r2SCAN+D3(BJ)-ATM predicts that the (100) face of Cd4HgTe5 (space group I-4m2) (9.2 Å slab) has a valence band maximum below the vacuum level of 5.44 eV.
HISS+SOC predicts that the (110) face of Tl2TiCl2Br4 (space group C2/m) (11.5 Å slab) has a valence band maximum below the vacuum level of 7.68 eV.
HSEsol gives the (110) face of hafnium monosulfide (space group I41md) (11.9 Å slab) a valence band maximum below the vacuum level of 2.96 eV.
HSE gives the (11-20) surface of Zr2N2Te (space group P63/mmc) (7.3 Å film) a valence band maximum below the vacuum level of 5.72 eV.
r²SCAN gives the (11-20) face of BaTlSb (space group P63mc) (9.7 Å slab) a valence band maximum below the vacuum level of 3.49 eV.
r²SCAN predicts that the (100) face of Pb5Se2Te3 (space group Immm) (4.4 Å slab) (remark: doubtful: the cells may differ in a second way, such as a distortion that only some of them made, so their differences needn't come from the stated change) has a valence band maximum below the vacuum level of 4.70 eV.
HSE03 predicts that a (100) film of Y2Ge3N4O3 (about 8 Å thick (on the ordered crystal's own axes)) has a valence band maximum below the vacuum level of 5.15 eV.
mTASK gives the (100) surface of Tl3ClBr2 (space group Immm) (11.5 Å film) a valence band maximum below the vacuum level of 5.60 eV.
DFT-LDA predicts that the (11-20) surface of BeCdHgS3 (space group P3m1) (3.9 Å film) has a valence band maximum below the vacuum level of 6.36 eV.
r²SCAN predicts that the (010) face of YWN3 (space group Ama2) (7.2 Å slab) has a valence band maximum below the vacuum level of 4.85 eV.
r²SCAN gives the (001) face of scheelite-type sodium perrhenate (8.7 Å slab) a valence band maximum below the vacuum level of 8.44 eV.
GGA-PBEsol gives the (101) surface of RaAgPoF (space group P4/nmm) (8.4 Å film) a valence band maximum below the vacuum level of 2.57 eV.
HSE predicts that the (100) surface of InGaSSe (space group Pmn21) (7.8 Å film) has a valence band maximum below the vacuum level of 5.95 eV.
HSEsol gives the (010) face of Ga2S2Te (space group Cc) (6.9 Å slab) a valence band maximum below the vacuum level of 6.09 eV.
HLE17 predicts that the (010) face of Be2CdSe3 (space group Fdd2) (5.8 Å slab) has a valence band maximum below the vacuum level of 6.97 eV.
HSE03 predicts that the (010) face of In3AsS3 (space group Cm) (10.1 Å slab) has a valence band maximum below the vacuum level of 6.15 eV.
DFT-LDA predicts that the (110) face of Cd2SeTe (space group Pmn21) (8.0 Å slab) has a valence band maximum below the vacuum level of 5.59 eV.
sX-LDA gives the (010) face of Mg2Cd2S3Se (space group Cm) (4.1 Å slab) a valence band maximum below the vacuum level of 6.96 eV.
PBEsol+D3(BJ) gives the (001) face of LiBeN (space group P21/c) (7.1 Å slab) a valence band maximum below the vacuum level of 4.97 eV.
HSE predicts that a (100) film of Fr4OCl2 (thickness ≈ 14 Å, indices referred to the ordered cell) has a valence band maximum below the vacuum level of 2.70 eV.
HSE predicts that the (010) face of RbKSe5 (space group Cm) (12.6 Å slab) (remark: doubtful: the cells may differ in a second way, such as a distortion that only some of them made, so their differences needn't come from the stated change) has a valence band maximum below the vacuum level of 4.65 eV.
DFT-LDA predicts that the (11-20) surface of LaTlSeTe (space group R3m) (8.9 Å film) has a valence band maximum below the vacuum level of 4.81 eV.
r2SCAN+D4 gives the (11-20) face of KInO2 (space group P63/mmc) (8.3 Å slab) a valence band maximum below the vacuum level of 4.36 eV.
GAM gives the (100) face of Cs2NbSeCl5 (space group I4mm) (10.9 Å slab) a valence band maximum below the vacuum level of 6.26 eV.
HSE gives the (010) face of SrAuSbTe3 (space group P21/m) (6.6 Å slab) a valence band maximum below the vacuum level of 4.84 eV.
r2SCAN+D4 predicts that the (11-20) surface of CdAlSbSe (space group R3m) (15.2 Å film) has a valence band maximum below the vacuum level of 5.35 eV.
GGA-PBEsol gives the (11-20) face of SrMg2P2 (space group P-3m1) (6.4 Å slab) a valence band maximum below the vacuum level of 4.19 eV.
DFT-LDA gives a sheet of In3GaSe4 (space group Cm) (1L) (remark: doubtful) a valence band maximum below the vacuum level of 5.94 eV.
r2SCAN+SOC predicts that the (100) face of RbAuS2 (space group P4/mbm) (15.3 Å slab) has a valence band maximum below the vacuum level of 5.48 eV.
HSE12 predicts that Br substituting for I in a sheet of AcPtI (5.56% Br) (remark: doubtful: the step to a band edge, which was taken from another method's bands, may not hold here) has a valence band maximum below the vacuum level of 5.07 eV.
optB88-vdW gives the (001) surface of RbCuTe3 (space group C2/c) (7.7 Å film) a valence band maximum below the vacuum level of 4.69 eV.
HLE16 predicts that a (001) film of CuBiO3 (thickness ≈ 13 Å, indices referred to the ordered cell) has a valence band maximum below the vacuum level of 6.76 eV.